Crystal; Space group; Case; Theory; Remark; Result
aqueous [CrCl2(H2O)3]; -; square pyramidal, quintet; B3LYP-D4/C-PCM with 12 explicit outer waters; -; "av. Cr–Cl bond distance 2.433 Å; mean bond length ⟨Cr–Ow⟩ 2.164 Å; count of donated hydrogen bonds to outer-sphere water 6; number of H-bonds accepted by the solute from the outer waters 5"
t-Hf₀.₅Zr₀.₅O₂:Al (P42/nmc) with 12.5% Al on the cation sublattice and 3.12% charge-compensating V_O on the O sublattice; -; clamped to the polar phase's (111) plane at +2% biaxial strain, in its own lowest orientation, one quasi-random Hf14Zr14Al4O62 cell; DFT (PBEsol); "the same calculation in r2SCAN+rVV10 missed its lab check; the tetragonal cell is distorted, and is tetragonal only on average"; "mean strain-clamped static permittivity, electronic plus ionic 29.3; strain-clamped static relative permittivity normal to the film, c axis at about 55° to the normal 27.3; lowest principal low-frequency permittivity at constant strain, electronic plus ionic 21.6; intermediate principal clamped static permittivity ε^S 31.9; largest eigenvalue of the static dielectric tensor at fixed strain 34.4"
indium gallium zinc oxide InGaZnO₄; P2/m, no. 10; tin-oxygen pair (Sn_Ga–Oᵢ), Ga and Zn ordered in rows, charge 0, spin 1/2, about C1 symmetry, nucleus: O with 1 Ga at 1.96 Å and 3 In at 2.14 to 2.32 Å, 2.38 Å from the atom with the most spin; hybrid DFT (HSE06); this charge is never the stable one; "¹⁷O isotropic hyperfine coupling constant -31.0 MHz; uniaxial hyperfine constant b of the oxygen-17 nucleus (A∥ = a + 2b) -15.7 MHz; ¹⁷O nuclear quadrupole coupling e²Qq/h -1.48 MHz; nuclear quadrupole coupling asymmetry η 0.46; spin density integrated over the atom's Voronoi cell 0.089 electrons; s-projected spin magnetization within the atom's PAW sphere 0.004 electrons"
fluorinated β-Ga₂O₃(010) with 11.6 F/nm²; -; reaction Ga* + 3 F* + 2 Htfac(g) → Ga vacancy + GaF(tfac)2(g) + 2 HF(g) (tfac = trifluoroacetylacetonate) at a top Ga atom (originally bonded to 3 F and 2 O), 1.37 nm² cell; ωB97M-V//r2SCAN+rVV10; "r2SCAN+rVV10 missed its lab check on which materials etch; the surface is metastable, as it has a lower form"; ΔE_rxn per atom removed (overall reaction) 3.76 eV
a-Si₃N₄ with an areal density of 4.3 per nm² for NH₂ and 4.3 per nm² for NH; -; "bis(ethylcyclopentadienyl)ruthenium adsorbed on a full inhibitor layer of benzotriazole (bound by benzotriazole + NH2* → C6H4N3* + NH3; 3.4 per nm²), 1.16 nm² cell"; transition-state theory on HSE06-D3(BJ)//r2SCAN+rVV10; "not checked against measurements; one patch of a glass that a learned potential made; the slab has a lower form; with estimated vibrations"; "activation energy for molecular desorption from the Arrhenius equation at 250 °C 0.63 eV; common logarithm of k_des in s⁻¹ for the molecularly adsorbed species leaving intact at 150 °C 10.7; common logarithm of k_des in s⁻¹ for the molecularly adsorbed species leaving intact at 250 °C 12.2"
the gas-phase dissociation TaCl4(NEt2)⁻ → TaCl3(NEt2) + Cl⁻; -; -; ωB97M-V//ωB97X-D3(BJ); not checked against measurements; fragmentation energy at 0 K 2.24 eV
amorphous SiC:H dielectric whose H atomic fraction is 42% (represented by Si₄₀C₄₄H₆₀); -; one Ne atom, at one cell's bottleneck, in a ring of 9 Si and 9 C atoms, centred 1.67 Å from the nearest atom of the undisturbed glass, closest contact Ne to H 2.05 Å; rev-vdW-DF2 on r2SCAN+rVV10 geometries; "not checked against measurements; the glass is a bond-switching model"; "overall permeation barrier along the optimal minimum-energy path (MEP) through the glass, referenced to the isolated gas species 1.04 eV; activation energy for diffusion, from the most stable site to the top of the easiest path through the glass 1.17 eV"
the aqueous cleavage of the B-N bond of B(OH)2-NHSiH3 (a cluster model of SiBN) by HF; -; 3 further explicit waters, etchant at 1 mol/L, associative path; PBE0-D3(BJ)/SMD//B3LYP-D4; this method missed its lab check; "free energy of the pre-reaction complex with respect to the isolated reactants at 25 °C 17.3 kJ mol⁻¹; Gibbs free energy of the first transition state (B-F bond formation and H transfer) relative to the separated reactants at 25 °C 73.7 kJ mol⁻¹; Gibbs free energy of the first intermediate (adduct) relative to the separated reactants at 25 °C 48.9 kJ mol⁻¹; G(TS2, 2 H transfers) − G(separated reactants) at 25 °C 48.8 kJ mol⁻¹; ΔG(IM2) relative to isolated reactants (adduct, T = 25 °C) -0.7 kJ mol⁻¹; Gibbs free energy of TS3 (B-N bond cleavage) relative to the separated reactants at 25 °C 16.8 kJ mol⁻¹"
bare RuAl(110); -; "surface Ru atom (bonded to 6 Al and 4 Ru, and to O of the adsorbate; level with the adsorbate-free surface's top heavy atom) beside intact adsorbed acetic acid, coverage 1.00 per nm²"; r2SCAN ΔSCF on r2SCAN+rVV10 geometries; its lab check passed, but had no case like this; "Ru 3d5/2 BE shift from the substrate signal -0.02 eV; initial-state term of ΔEB(Ru 3d5/2) relative to the substrate line 0.10 eV; final-state relaxation term in BE(Ru 3d5/2) − BE(substrate Ru 3d5/2) -0.12 eV"
CH₃CHCH₂(a) → CH₂CHCH₂(a) + H(a) on the Ir(211) surface with a preadsorbed oxygen density of 3.7 atoms/nm²; -; 1.09 nm² cell; harmonic transition-state theory on RPBE//rev-vdW-DF2; the barrier may be too high, as the path starts above the reactants' lowest state; "decadic logarithm of the forward rate coefficient in s⁻¹ at 200 °C 5.7; decadic logarithm of the forward rate coefficient in s⁻¹ at 300 °C 6.9; decadic logarithm of the forward rate coefficient in s⁻¹ at 400 °C 7.7; lg(k_rev/s⁻¹) at 300 °C, site-normalised, unit coverages 8.2"
LuAuIn intermetallic; P-62m, no. 189; r2SCAN structure; r2SCAN + SOC; -; "ballistic conductance per unit area across the (0001) plane 0.492 ×10¹⁵ S/m²; ballistic conductance per unit area across the (10-10) plane 0.133 ×10¹⁵ S/m²; ballistic conductance per unit area across the (11-20) plane 0.130 ×10¹⁵ S/m²; ballistic conductance per unit area across the (10-11) plane 0.445 ×10¹⁵ S/m²"
F* on a-SiO₂, OH density 4.1 nm⁻²; -; coverage 0.69 per nm²; rev-vdW-DF2//r2SCAN+rVV10; "the same calculation in r2SCAN+rVV10 missed its lab check; one small patch, and a learned potential made the glass; the surface is metastable, as it has a lower form; a bond of the surface opens"; "E_slab+ads − E_slab − E_ads,free -2.09 eV; energy of adsorption from half an isolated F₂ molecule -0.91 eV"
CH₂CH(a) → CH₂(a) + CH(a), θ-CuAl₂(001), Al termination; -; -; rev-vdW-DF2; this method missed its lab check; forward activation barrier from the adsorbed reactant 1.60 eV
aqueous-phase OH⁻ attack cleaving the Zr–N linkage of the Zr(OH)₃-NH₂ cluster representing an oxidized zirconium nitride surface; -; 3 further explicit waters, etchant at 1 mol/L, hydrolysis; PBE0-D3(BJ)/SMD//B3LYP-D4; "this method missed its lab check; the metal has fewer neighbors than in many solids, so may react far more easily than its film; the metal may hold too few waters; ωB97M-V's barriers on metals are below measured ones"; "activation free energy at 25 °C (largest rise from the reactants or any earlier minimum) 36.9 kJ mol⁻¹; lg(k/s⁻¹) per bond from Eyring theory at 25 °C and c(etchant) = 1 mol/L 6.3"
the 180° domain wall on (10-10) in wurtzite Al0.926Ca0.037Hf0.037N; -; the zigzag inversion boundary IDB*, one random arrangement of 216 sites; HSE06 on r2SCAN+rVV10 geometries; not checked against measurements; "DW energy 205 mJ/m²; mean ΔEDW,mig (flat wall, single step) 484 mJ/m²"
the gas-phase ligand exchange TiBr4 + AlH3 → TiHBr3 + AlH2Br; -; -; CCSD(T)//ωB97X-D3(BJ); not checked against measurements; molar reaction enthalpy ΔrH at T = 298 K 16.7 kJ mol⁻¹